hydroxylated (101) face of α-cristobalite SiO2 with 4.9 OH nm⁻² present as single silanols, gain peak (mostly the bend of OH bonded to Hf and Si) in the infrared difference spectrum (after less before, reacting groups only, field normal to the surface, 20 cm-1 line width) of the step O-HfCl3* + H2Se → O-HfCl2(SeH)* + HCl (earlier: HfCl4 binds at O-H and loses Cl as HCl), A_cell = 1.6 nm² by r²SCAN+rVV10 (remark: such values missed their lab check in r2SCAN+rVV10; the product may have lower forms) → harmonic frequency 1116 cm⁻¹